DFT results

formula & space group & method & result & experiment \\
\hline
CaAu$_2$GaSn & No. 129 & r²SCAN & real part of the dielectric constant at a wavelength of 633 nm -9.3; imaginary permittivity ε″ at 633 nm 15 & - \\
C$_{24}$H$_{26}$N$_2$O$_2$Si$_2$ & No. 2 & r2SCAN+rVV10 & energy separation between the two highest valence bands 0.59 eV & - \\
YI$_2$Cl & No. 12 & r2SCAN+rVV10 shifted to the HSE06 gap & RI at 589 nm (46° from the c axis) 1.97; index of refraction for b-polarized light (589 nm) 1.99; refractive index at 589 nm for light polarized at 28° to a 2.08 & - \\
TiPd$_7$Cu$_4$ & No. 164 & r²SCAN & ⟨ε$_2$^inter⟩ (800–2500 nm) 47 & - \\
Sr$_2$AuZn$_4$Si$_3$ & No. 115 & r²SCAN & average Bader volume per Sr atom 18.1 Å^3; average Bader volume per Au atom 24.9 Å^3; average Bader volume per Zn atom 16.0 Å^3; average Bader volume per Si atom 22.8 Å^3 & - \\
CdS & R3m & r2SCAN+rVV10 shifted to the HSE06 gap & long-wavelength refractive index 2.29; ε$_∞$ 5.22; index of refraction at 589 nm 2.48; long-wavelength birefringence 0.006; refractive-index anisotropy at 589 nm 0.002; absorption threshold for vertical transitions at α = 1 μm⁻¹ 2.24 eV & CdS (P63mc): electronic permittivity = 5.27 (298 K), size of the birefringence = 0.018 (single crystal, at 650 nm); CdS (wurtzite, P63mc): refractive index = 2.529 \\
Mg$_2$ScPN$_4$ & No. 31 & HSE06 & calculated smallest direct gap 4.06 eV; bandgap calculated with spin–orbit coupling (SOC) 4.03 eV & - \\
Ag$_6$AuZn$_2$ & No. 12 & r²SCAN & Drude plasma frequency 7.52 eV; root mean square (RMS) electron velocity on the Fermi surface 11.8 ×10⁵ m/s; ρ$_0$ × λ 10.7 ×10⁻¹⁶ Ω m²; minimum plasma frequency 7.00 eV; maximum plasma frequency 8.00 eV; resistivity scaling figure of merit ρλ for the best axis 9.03 ×10⁻¹⁶ Ω m² & - \\